crystal  symmetry  case  theory  result
orthorhombic Y$_3$Te$_2$  Pnma  -  DFT-r2SCAN  magnetic moment 0.00 μB per atom
(100) monoclinic La$_2$(CN$_2$)$_3$ surface  C2/m  -  DFT-r2SCAN  valence band maximum below the vacuum level 5.20 eV
K2CuAs  Cmcm  -  r²SCAN+rVV10  cell volume per atom 27.1 A^3/atom
trigonal Bi$_2$Te  P$\bar{3}$m1  -  DFT-HSE06  formation energy from the elements -0.14 eV per atom
MgZn2O3  Cmc21  -  DFT-r2SCAN  ion-clamped dielectric constant (r²SCAN) 3.63
PbSb2O6-type CaSb2O6  P-31m  -  DFT-HSE06  magnetic moment 0.00 μB per atom
hexagonal NaAg$_2$Zn$_3$  P6/mmm  -  Meep, on r²SCAN  WGP ER (λ = 365 nm) 19.7 dB; WGP transmission T (λ = 365 nm) 67 %
monoclinic Cu$_2$CdSiTe$_2$S$_2$  C2  -  r²SCAN+rVV10 with the gap of HSE06, with independent particles  maximum refractive index over all polarization directions at a wavelength of 1550 nm 2.94
rhombohedral Y$_3$CoO$_6$  R$\bar{3}$  temperature: 300  Boltzmann equation in r²SCAN  BTE-calculated mean phonon thermal conductivity κ$_{ph}$ at 300 K using the r²SCAN functional 11.63 W/m·K; smallest principal value of the lattice thermal conductivity tensor at 300 K calculated with the r²SCAN functional 9.26 W/m·K; ratio of the largest to the smallest principal lattice thermal conductivity at 300 K calculated with r2SCAN 1.38; mean phonon Γ/ω (r2SCAN, 300 K) 1.2 %; off-diagonal fraction κ$_{OD}$/κ$_L$ at 300 K (BTE, r2SCAN) 3.29 %
monoclinic BaGa$_2$As$_2$  P2$_1$/c  -  DFT-HSE06  calculated lowest direct bandgap 1.86 eV; calculated band gap in the presence of spin-orbit coupling 1.73 eV
NiIr3Si2  P-4m2  (111) surface, no spin  DFT-r2SCAN  surface formation energy 2.19 J m-2
orthorhombic Sc$_4$ZnGa$_3$  Amm2  -  DFT-r2SCAN  bulk elastic modulus 79 GPa